ferroelectric LiNbO3 [R3c], La substituting for Nb, 1 in 8
functional: mBEEF
remark: doubtful: it includes the strain energy of another functional's geometry
substitution energy: 3.86 eV

Co<sub>4</sub>ScMgB<sub>4</sub> [No. 123], silver substitutional on magnesium, 1 in 4
functional: HSE06
substitution energy: 1.40 eV